Compound, System, Theory, Remark, Result
a-InGaZnO₄ cooled at a rate of 3 × 10¹² K/s, "O atom (neighbours Ga at 1.90 Å (which has 4 O), Zn at 1.99 Å (4 O), Zn at 2.19 Å (5 O), In at 2.25 Å (6 O)), melt-quench model no. 2, without defects, 1 eV smearing, energy calibration from the experimental ZnO peak position", r2SCAN with half a core hole, not checked against measurements; a learned potential made the glass, O K-edge XAS peak cross-section (1st of 3 peaks) 0.97 Mb; peak absorption cross section at the oxygen K edge (2nd peak out of 3) 1.19 Mb; oxygen K-edge X-ray absorption cross section at peak 3 of 3 1.21 Mb
OH-functionalized amorphous SiO₂ at 4.1 OH/nm², "etch step (*O)3SiF + PF3(g) → (*O)2SiF2 + *OPF2 (PF3 breaking the Si-O back bond), Si site with initial bond lengths Si-F 1.58 Å and Si-O 1.60, 1.61, 1.63 Å, breaking the 1.63 Å bond, 1.45 nm² cell", rev-vdW-DF2//r2SCAN+rVV10, "r2SCAN+rVV10 missed its lab check on barriers; one patch of a glass that a learned potential made; one site of one small amorphous model; the reference surface relaxed to a lower form; the surface is metastable, as it has a lower form", ΔE‡ relative to the adsorbed reactants 1.86 eV; ΔETS vs. isolated reactants 1.49 eV; reverse barrier 2.68 eV; effective barrier (largest energy rise from an earlier to a later state along the pathway) 1.86 eV